At the HSE06@PBE level, a (010)-oriented Al2InAs2Sb surface [Imm2] (t_film = 8.5 Å) shows a calculated band gap of 1.13 eV.

According to PW91, Li9Al4 [P-1] has a density of states within about 0.4 eV of the Fermi level of 0.247 states/eV per atom.